{"formula": "BaPt2Zn4", "case": "(100) film, about 8 Å thick (on the ordered crystal's own axes)", "xc": "GGA-PBEsol", "mean density of states in a window of roughly ±0.2 eV centred on EF [states/eV per atom]": 0.380}
{"formula": "LiRuF6", "sg": "P312, no. 149", "case": "neutral helium in an interstitial position (He_{i}), 24-atom cell", "xc": "HSE", "calculated maximum gap around the Fermi energy [eV]": 3.440, "calculated E_LUMO − E_HOMO [eV]": 3.440, "total spin moment ms of the cell [Bohr magnetons]": 9, "maximum local spin moment [Bohr magnetons]": 2.274}
{"formula": "Na2AgPbCl6", "sg": "R3, no. 146", "case": "sulfur incorporated on the chlorine sublattice (S_{Cl}) (site 2 of 2), 1 in 24", "xc": "r²SCAN", "energy of substitution [eV]": 2.20}
{"formula": "GaF3", "sg": "R-3c", "case": "(10-10) surface, 4.3 Å film", "xc": "HSE", "remark": "doubtful: the cells may differ in a second way, such as a distortion that only some of them made, so their differences needn't come from the stated change", "surface energy [J/m2]": 0.44}